Simulation summary

Within PET-OMat-S (machine-learned potential), LuLiSTe [#166] is found to have a Hill shear modulus of 17.48 GPa, an aggregate Young's modulus Y (VRH) of 46.71 GPa, a c11 of 69.12 GPa, a c12 of 43.12 GPa, a c13 of 33.07 GPa and a c33 of 70.90 GPa.
Within PET-OMat-S+D3(BJ) (machine-learned potential), Sn2PtS4Se2 [#156] is found to have a Hill shear modulus of 25.57 GPa, an aggregate Young's modulus Y (VRH) of 64.50 GPa, a c11 of 136.6 GPa, a c12 of 44.38 GPa, a c13 of 23.14 GPa and a c33 of 38.08 GPa.
RuRh4Al5 [#123] was studied in MACE-MPA-0 (machine-learned potential), where its Hill shear modulus equals 117.6 GPa, its aggregate Young's modulus Y (VRH) equals 295.8 GPa, its c11 equals 350.6 GPa, its c12 equals 130.8 GPa, its c13 equals 126.3 GPa and its c33 equals 361.1 GPa.
Within DFT (PBEsol), Cu4TiTe4 [#121] is found to have a Hill shear modulus of 29.06 GPa, an aggregate Young's modulus Y (VRH) of 75.68 GPa, a c11 of 89.67 GPa, a c12 of 47.31 GPa, a c13 of 50.41 GPa and a c33 of 99.92 GPa.